Formula; Symmetry; System; Theory; Result
VWIr4; P2/c; 2 + 2 superlattice; r2SCAN; "average bond length from W to its 12 closest atoms 2.721 Å; average bond length from V to its 12 closest atoms 2.706 Å"
Ni8WV; Pmmn, orthorhombic; 2/2 SL; r2SCAN; average bond length from W to its 12 closest atoms 2.549 Å